{"compound": "an extra V atom in amorphous Ru70Ta30", "system": "relaxed from the largest voids, mean over sites", "method": "r2SCAN", "remark": "a learned potential made the glass", "Bader charge of V at the transition state of the easiest hop [e]": 0.92, "atoms-in-molecules (AIM) volume of V at the saddle of the easiest diffusion jump [Å³]": 9.9, "on-site magnetic moment of vanadium at the saddle point of the lowest-activation-energy hop [μ_B]": 0, "distance between V and the closest neighboring atom at the saddle point of the lowest-barrier jump [angstrom]": 2.28}